a-SiO₂ terminated by OH at an areal density of 4.1 nm⁻², band of the O-H stretch of weakly hydrogen-bonded OH bonded to Si (one mode per cell) at the reacting site before the step O-H* + HfCl4 → O-HfCl3* + HCl, cell area 1.5 nm² by r²SCAN+rVV10 (remark: such values missed their lab check in r2SCAN+rVV10; one small patch, and a learned potential made the glass; rough for a hydrogen-bonded group) => anharmonic vibrational frequency in the Morse approximation 3546 cm⁻¹